DFT results

C8H5F in P21 | r²SCAN+rVV10 shifted to the HSE06 gap | direct absorption edge (α = 1 μm⁻¹): 4.59 eV | computed absorption edge offset above E<sub>g</sub>: 0.07 eV | direct absorption edge (α = 10 μm⁻¹): 4.63 eV | linear absorption coefficient (direct transitions, 589 nm): 0.00 per μm | ideal solar cell efficiency for a 0.5 μm thick absorber with direct absorption only: 0.0 %
Zr3PS3 in I4132 | r²SCAN | electron effective mass m*: 0.63 m0
C<sub>6</sub>H<sub>4</sub>CdN<sub>4</sub>S<sub>2</sub> in P2<sub>1</sub>/m, No. 11 | r²SCAN+rVV10 | in-plane conduction-band effective mass: 6.6 m0 | n-type DOS effective mass: 7.3 m0 | effective density of states in the conduction band at 300 K: 5e+20 cm⁻³ | energy separation to the next conduction band: 0.00 eV | effective mass (holes): 2.3 m0 | hole effective mass parallel to the layers: 1.8 m0
Rh2IrPt in P4/mmm | r²SCAN | ⟨q<sub>Bader</sub>⟩(Rh): 0.14 e | ⟨q<sub>Bader</sub>⟩(Ir): -0.05 e | ⟨q<sub>Bader</sub>⟩(Pt): -0.24 e
adamite (Zn<sub>2</sub>(AsO<sub>4</sub>)(OH)) | HSE | computed energy band gap: 4.18 eV
RhF<sub>4</sub> in Fdd2, No. 43 | r²SCAN | 4d-projected electron count per Rh site in the occupied bands: 6.7 | mean energy of the filled rhodium 4d states measured from the valence band edge: -3.41 eV | 2p-projected electron count per F site in the occupied bands: 5.4 | mean energy of the filled fluorine 2p states measured from the valence band edge: -4.06 eV
ordered Hf<sub>0.5</sub>Ti<sub>1.5</sub>Fe in P4/mmm, No. 123 | r²SCAN | magnetic moment at the Fe site: 1.55 μB
Sr<sub>5</sub>InAl<sub>8</sub> in R-3m, No. 166 | r²SCAN | G-modulus: 32.1 GPa | Young's modulus (Y): 77.8 GPa | Poisson's ratio σ: 0.21 | mass density: 3.54 g/cm3 | B: 45.1 GPa | Ranganathan–Ostoja-Starzewski anisotropy index: 0.24
Mg<sub>2</sub>Ag<sub>4</sub>ZnGa<sub>2</sub> in C2/m, No. 12 | r²SCAN | average Bader volume per Mg atom: 6.2 Å^3 | average Bader volume per Ag atom: 22.1 Å^3 | average Bader volume per Zn atom: 14.2 Å^3 | average Bader volume per Ga atom: 19.9 Å^3
Rb<sub>2</sub>KCrBr<sub>6</sub> in P2<sub>1</sub>/c, No. 14 | r²SCAN+U+rVV10 | average Bader volume per Rb atom: 29.4 Å^3 | average Bader volume per K atom: 20.4 Å^3 | average Bader volume per Cr atom: 10.2 Å^3 | average Bader volume per Br atom: 40.1 Å^3
Ba4AgSn3O12 in Im-3m | r²SCAN | Ag 4d PDOS at E<sub>F</sub> (states/eV/Ag atom): 0.29 | Ba 5d PDOS at E<sub>F</sub> (states/eV/Ba atom): 0.001 | Sn 5s PDOS at E<sub>F</sub> (states/eV/Sn atom): 0.010 | Sn 5p PDOS at E<sub>F</sub> (states/eV/Sn atom): 0.010 | O 2p PDOS at E<sub>F</sub> (states/eV/O atom): 0.060
CaZnF<sub>4</sub> in I4<sub>1</sub>/a, No. 88 | r²SCAN | ⟨q<sub>Bader</sub>⟩(Ca): 1.70 e | ⟨q<sub>Bader</sub>⟩(Zn): 1.50 e | ⟨q<sub>Bader</sub>⟩(F): -0.80 e